Calculated properties

At the DFT-HSE06 level, In2GeSe4 (C2/m) shows a calculated band gap of 0.58 eV.
At the DFT-HSE06 level, Sn₂Zn₂SbP₃ (C2) shows a calculated band gap of 1.05 eV.